DFT results

When ThPt5 (P6/mmm) is calculated with DFT (PBEsol) (remark: without LO-TO splitting), the top optical phonon is 239 cm-1.